Simulation summary

When vacant N site near the boundary between SiO$_2$ and GaN(1-100) (located in GaN, interface 1 at a distance of 0.5 Å) is calculated with DFT-r2SCAN (remark: one site in one model; a metastable level in HSE06; the defect moves or rebonds away from this site; includes a wider rearrangement of the stack; the same calculation in HSE06 missed its lab check), the +3/+2 trap level above the GaN valence band edge is 1.38 eV. When the Ga vacancy-2H complex in the near-interface region of Al$_2$O$_3$ on GaN(0001) (d = 0.8 Å into GaN, interface 1: Ga-polar GaN(0001)/Al$_2$O$_3$) is calculated with TASK (remark: one site in one model; a metastable level in HSE06; includes a wider rearrangement of the stack; the same calculation in HSE06 missed its lab check), the +3/+2 trap level above the GaN valence band edge is 0.77 eV. We ran TASK on H_i near the Al$_2$SiO$_5$/GaN(0001) interface (5.0 Å into amorphous Al$_2$SiO$_5$ from interface 1, Ga face (0001) of GaN against Al$_2$SiO$_5$, bonded to 1 O at charge +1 and to 1 Si at charge -1) (remark: one site in one model; one charge is only metastable; the H stays a proton, with its electrons on the stack's own atoms; the same calculation in HSE06 missed its lab check) and found that its +1/0 trap level above the GaN valence band edge is 4.82 eV. We ran DFT-HSE06 on vacant N site near the boundary between HfO$_2$ and GaN(0001) (d = 0.9 Å from interface 2 into GaN, (000-1) N-face of GaN abutting HfO$_2$, NN: 3 Ga + 1 Hf) (remark: one site in one model; a metastable level; this method missed its lab check) and found that its +1/0 trap level above the GaN valence band edge is 2.87 eV, its CTL (+1/0) depth below the GaN CBM is 0.34 eV, its ε(+1/0) − E$_{VBM}$, a-HfO$_2$ is 3.54 eV, its E$_c$ − E(+1/0), amorphous HfO$_2$ is 2.01 eV, its 0/-1 trap level above the GaN valence band edge is 2.66 eV and its CTL (0/-1) depth below the GaN CBM is 0.55 eV. We ran DFT-r2SCAN on the H interstitial at Si$_3$N$_4$/polar GaN interfaces (interface 2: Si$_3$N$_4$ on the (000-1) N-terminated face of GaN, site 2.5 Å into the GaN, bonded to 1 N at q = +1, to 2 Ga at q = -1) (remark: one site in one model; one charge is only metastable; the same calculation in HSE06 missed its lab check) and found that its +1/-1 trap level above the GaN valence band edge is 2.45 eV. We ran DFT-HSE06 on an Al vacancy near the interface of pseudomorphic Al0.25Ga0.75N on GaN(0001) (1.6 Å into the Al0.25Ga0.75N from interface 1, the Ga face, (0001), of GaN against Al0.25Ga0.75N, at a site bonded to 4 N) (remark: one site in one model; a metastable level; a broken-symmetry spin state; this method missed its lab check) and found that its +1/0 trap level above the GaN valence band edge is 0.73 eV, its CTL (+1/0) depth below the GaN CBM is 2.48 eV, its +1/0 trap level above the Al$_{0.25}$Ga$_{0.75}$N valence band edge is 0.93 eV and its CTL (+1/0) depth below the Al$_{0.25}$Ga$_{0.75}$N CBM is 2.79 eV. We ran DFT-r2SCAN on an H interstitial near the interface of pseudomorphic Al$_{0.5}$Ga$_{0.5}$N with GaN(0001) (6.3 Å deep on the Al$_{0.5}$Ga$_{0.5}$N side of interface 1 with Ga-polar (0001) GaN, q = +1: 1 Ga + 1 N neighbours, q = -1: 2 Al + 1 Ga neighbours) (remark: one site in one model; its depth differs with its charge; the same calculation in HSE06 missed its lab check) and found that its +1/-1 trap level above the GaN valence band edge is 2.21 eV.